First-principles data

Within DFT-HSE06, a C vacancy with added 3 H near the interface of nitrided SiO2 on the polar faces of 4H-SiC (3.8 Å from interface 1 into the 4H-SiC, Si-face (0001) 4H-SiC in contact with nitrided SiO2) (remark: one site in one model; one charge is only metastable; this method missed its lab check) is found to have a (+2/+1) charge transition level above the VBM of 4H-SiC of -0.89 eV.
Within TASK, V_Si near the interface of Al2O3 on the 4H polytype of SiC, (0001) face (1.4 Å deep in 4H-SiC from interface 2, Al2O3 on the (000-1) C face, 4-fold C-coordinated site) (remark: one site in one model; a metastable level in HSE06; the defect moves or rebonds away from this site; includes a wider rearrangement of the stack; not converged with the cell's size; the same calculation in HSE06 missed its lab check) is found to have a (+2/+1) charge transition level above the VBM of 4H-SiC of 2.46 eV.